Calculated properties

Calculations on a Mg–Y defect pair (MgAl–YAl) in AlN (q = 0, S = 1/2, approximate Cs symmetry) with DD-PBE0 on HSE06 geometries yield a total spin population on the Al atoms of 0.00 electrons, a total spin population on the Mg atoms of 0.00 electrons, a total spin population on the N atoms of 0.95 electrons and a total spin population on the Y atoms of 0.05 electrons.